When the neutral Bi vacancy (site 3 of 3) in a sheet of Bi$_{3}$SbS$_{6}$ (30-site supercell) is calculated with AM05 (remark: doubtful), the work function is 5.19 eV.
When the (11-20) face of trigonal PdTe$_{2}$ (P-3m1, trigonal) (4.0-Å-thick slab) is calculated with PBEsol, the work function is 4.25 eV.
When a 2D sheet of vulcanite (CuTe) (Pmmn, orthorhombic) (1 layer thick) is calculated with r²SCAN+D4, the work function is 4.55 eV.
We ran PBE+D3(BJ) on a 2D sheet of trigonal TiSSe (P3m1, trigonal) (1 layer thick) (remark: doubtful) and found that its work function is 5.47 eV.